compound; symmetry; system; functional; result
Ta2Cr3Si; P63/mmc; -; DFT (PBEsol); "elastic shear modulus 140 GPa; elastic modulus (E) 356 GPa"
Zn16GeSi16Sb31(001) slab; C2; -; r2SCAN meta-GGA; surface energy 0.70 J/m^2
PrNiSb; P63/mmc; -; r2SCAN meta-GGA; "density ρ 7.69 g/cc; energy relative to competing phases 50 meV per atom; density of states at the Fermi level 0.45 per eV per atom"
HfNb2C2; Immm; dilute Cl dopant; r2SCAN meta-GGA; "ΔH_sol(Cl on C site) 1.11 eV; solution energy of Cl on the C site at saturation 3.92 eV; Cl_C defect relaxation volume ΔV_rel 8.1 Å^3"